DFT (PBEsol) predicts that a (100) slab of intermetallic Mg3La2Pd2 (C2/m) (4.8 Å thick film) has a density of states within about 0.2 eV of the Fermi energy of 1.035 states/eV per atom.
r2SCAN meta-GGA predicts that a thin film exposing the (100) face of intermetallic MgPt2In (t_film ≈ 8 Å, surface ∥ parent {110}_tet, Sn replacing the outermost In) has a calculated band gap of 0.00 eV.